Computed values

rock-salt silver chloride; TPSS (remark: doubtful: it includes the strain energy of another functional's geometry); formation energy from the elements: -0.36 eV/atom; vs observed: formation enthalpy = -127 kJ/mol (298.15 K)
Hf2Sn2S5Se2Te (P1); LDA (remark: doubtful: it includes the strain energy of another functional's geometry); formation energy from the elements: -0.86 eV/atom